Calculated properties

Calculations on a carbon–indium defect pair (C_O–In_Hf) in monoclinic HfO2 (No. 14) (charge 0, spin 1/2, on the O site with 3 Hf at a mean 2.08 Å, about C1 symmetry, nucleus: O with 3 Hf at 2.13 to 2.18 Å and 1 In at 2.42 Å, 2.87 Å from the atom with the most spin) with PBEsol on HSE06 geometries (remark: the sign means little, as η is near 1) yield an eQV_zz/h at the ¹⁷O nucleus of -0.46 MHz.